DFT (PBE) gives YSi2NbO8 (space group I-4) (biaxial ε∥ = -2.4%, (001) plane) an a of 4.656 Å, a lattice constant c of 11.05 Å, a mass per unit volume of 5.076 g/cm3, a mean nearest-neighbour (NN) spacing of 1.735 Å, a minimum first-shell distance around O of 1.657 Å and a d_max from O to its first coordination shell of 1.667 Å.
DFT (PBEsol) predicts that ZrMoN2 (space group P-3m1) (at 5 gigapascals) has an a of 2.916 Å, a lattice constant c of 5.785 Å, a mass per unit volume of 8.389 g/cm3, a mean nearest-neighbour (NN) spacing of 2.194 Å, a minimum first-shell distance around N of 2.167 Å and a d_max from N to its first coordination shell of 2.274 Å.
DFT (PBEsol) gives NbWMo (space group P3m1) (biaxial ε∥ = -3%, (0001) plane) an a of 4.349 Å, a lattice constant c of 2.866 Å, a mass per unit volume of 13.18 g/cm3, a mean nearest-neighbour (NN) spacing of 2.681 Å, a minimum first-shell distance around Mo of 2.680 Å and a d_max from Mo to its first coordination shell of 2.866 Å.
DFT (PBEsol) gives Ti5CN4 (space group R-3m) (+2% biaxial strain in the (0001) plane) an a of 3.047 Å, a lattice constant c of 36.07 Å, a mass per unit volume of 5.281 g/cm3, a mean nearest-neighbour (NN) spacing of 2.124 Å, a minimum first-shell distance around N of 2.120 Å and a d_max from N to its first coordination shell of 2.154 Å.
DFT (PBE) gives RuCo3Si8 (space group R-3m) (-1.2% [1-100] uniaxial strain) an a of 3.760 Å, a lattice constant c of 38.88 Å, a mass per unit volume of 5.210 g/cm3, a mean nearest-neighbour (NN) spacing of 2.309 Å, a minimum first-shell distance around Co of 2.262 Å and a d_max from Co to its first coordination shell of 2.335 Å.
DFT (PBEsol) gives TiTaGeSi3 (space group C2) (at 1.5 GPa) an a of 4.804 Å, a unit cell dimension b of 8.292 Å, a lattice constant c of 4.935 Å, a mass per unit volume of 7.455 g/cm3, a mean nearest-neighbour (NN) spacing of 2.549 Å and a minimum first-shell distance around Ta of 2.583 Å.
DFT (PBEsol) predicts that CaReSbBi (space group I4/mmm) has an a of 4.242 Å, a lattice constant c of 21.20 Å, a mass per unit volume of 9.702 g/cm3 and a mean nearest-neighbour (NN) spacing of 2.928 Å.
DFT (PBE) predicts that NdCoAuSi3 (space group P-6m2) (remark: not the ground state) has an a of 5.391 Å, a lattice constant c of 3.951 Å, a mass per unit volume of 8.089 g/cm3 and a mean nearest-neighbour (NN) spacing of 2.577 Å.